Computed values

1. 3C-silicon carbide, silicon self-interstitial (Siᵢ), N↑ − N↓ equivalent to 1 μB at q = +1 and 0 μB at q = 0: hybrid DFT (HSE06) (remark: one charge is never the lowest (negative U); from an extrapolated curve; such barriers missed their lab check, and real ones can be far lower) classical thermal barrier for hole capture from the 1D configuration-coordinate model, starting charge state 0 1.51 eV
2. O_i near the Al₂O₃/4H-SiC(0001) interface, interface 2, 4H-SiC(0001̄) (C face) against a-Al₂O₃, site 5.2 Å into the Al₂O₃, nearest neighbours 2 Al for charge 0 and 3 Al for charge -2: TASK (remark: one site in one model; the defect moves or rebonds away from this site; its depth differs with its charge; the same calculation in HSE06 missed its lab check) U_eff (q = -1) -0.38 eV
3. α-quartz silica, rhenium substitutional on silicon (ReSi), charge 0, spin 1/2, about C2 symmetry, nucleus: O with 2 Si at 1.61 Å, 4.25 Å from the atom with the most spin, mean of 2 alike: r2SCAN on HSE06 geometries (remark: in a test radical the isotropic part was over 25% off the all-electron value) ¹⁷O Fermi contact term -0.81 MHz, ¹⁷O dipolar hyperfine coupling T (A∥ = a_iso + 2T) -0.24 MHz
4. Si-N cleavage reaction in the SiN_x wet etch by aqueous H₃PO₄ (model cluster Si(NH₂)₂(OH)-NHSiH₃), 2 additional explicit H₂O, etchant at 1 mol L⁻¹, alternative pathway (associative) rather than the lowest found: LC-ωPBE-D3(BJ)/SMD//B3LYP-D4 (remark: this method missed its lab check; rough, as a constrained structure stands in for a saddle; ωB97M-V's Si-N barriers are far below those from measured etch rates) Gibbs free energy barrier at 25 °C (largest rise from the reactants or any preceding minimum) 52.8 kJ mol⁻¹